DFT results

hydroxylated monoclinic ZrO<sub>2</sub> (-111) facet with 4.5 μ-OH groups per nm², surface Zr atom (bonded to 6 O; 1.4 Å below the adsorbate-free surface's top heavy atom) beside reacted SiMe3Cl (split into C3H9Si (on O) and Cl (on Zr)), coverage 0.75 per nm²; r²SCAN+rVV10 (remark: other products may be lower); shortest bond length Zr-O: 1.97 Å; longest bond length Zr-O: 2.21 Å
single Li impurity in phosphosilicate glass at 1 P : 8 Si, charge +1, mean over cells; r²SCAN+rVV10 on r²SCAN geometries (remark: not checked against measurements; the glass is a bond-switching model); barrier to migrate 10 Å from its lowest site: 0.84 eV
Si2N2O (Cmc21), vacancy of O next to a vacancy of O, charge -1, spin 1/2, about Cs symmetry, nucleus: Si with 3 N at 1.76 to 1.80 Å and 1 Si at 2.44 Å, 2.85 Å from the atom with the most spin, mean of 2 alike; r²SCAN on HSE06 geometries (remark: the isotropic part lacks core polarization); isotropic ²⁹Si hyperfine coupling a: -11.9 MHz; axial ²⁹Si hyperfine coupling b (A∥ = a + 2b): -8.18 MHz
gas-phase reaction Al(N(CH3)2)2(iPr-amd) → Al(N(CH3)2)2 + iPr-amd, iPr-amd: N,N'-diisopropylacetamidinate; ωB97M-V//PBE0-D3(BJ) (remark: not checked against measurements); reaction enthalpy at 298 K: 513.1 kJ/mol